Calculated properties

| compound | space group | system | theory | remark | result |
|---|---|---|---|---|---|
| MgV3Fe8 | R3m | using the MgTa3Fe8 cell parameters | BEEF-vdW | doubtful | net moment 0.83 μB/atom |
| AuS2Cl | C222_1 | +1% [100] uniaxial strain | HSE06+D3 | - | onset of strong absorption (10 per μm) 1.985 eV; reflectance at 589 nm 37.32 %; refractive index at 589 nm 3.928; extinction coefficient at 589 nm 0.885; refractive index at 193 nm 2.150; extinction coefficient at 193 nm 0.826 |
| Au2In2Sb | P3m1 | - | r2SCAN meta-GGA | - | energy of formation -0.06 eV/atom |
| Cu3AuSn6 | R-3m | - | HISS | - | volume 21.5 Å³/atom |